## α-MnMoO$_{4}$
DFT (PBEsol) results
remark: not the ground state
formation energy: -1.82 eV/atom
experimental value: formation enthalpy = -284.8 kcal/mol (298 K, solution calorimetry)

## Co (space group Fm-3m), (111) surface, 10.0 Å film
r2SCAN meta-GGA results
density of states within about 0.2 eV of the Fermi level: 0.703 states/eV per atom
spin polarisation near the Fermi level: -61.61 %
largest spin moment on one atom: 2.019 μB
orbital moment of the most magnetic element: 0.074 μB

## Hf$_{3}$ZrMn$_{4}$Rh$_{4}$Ge$_{4}$ (space group P-43m)
SevenNet-l3i5 (machine-learned potential) results
volume: 14.9 Å³/atom

## Pd$_{5}$Al$_{2}$ (space group P-1)
vdW-DF3-opt1 results
density of states within about 0.4 eV of the Fermi level: 0.395 states/eV per atom